Simulation summary

According to GGA-PBE, B2 TiCo (space group Pm-3m) has a net magnetic moment μ of 0.4 μ_B/atom. According to GGA-PBE, a (0001)-oriented slab of Fe3Co2 (around 8 Å thick, {111} surface in the parent cubic setting, substitutional Ni on the outermost Co sites) has a net magnetic moment μ of 2.1 μ_B/atom. According to DFT-LDA, Heusler Ni2MnSn(110) surface (film 4.2 angstroms in thickness) has a net magnetic moment μ of 1.2 μ_B/atom. According to GGA-PBEsol, the (110) surface of FeCo4 (space group I4/mmm) (6.9 Å film) has a net magnetic moment μ of 1.9 μ_B/atom.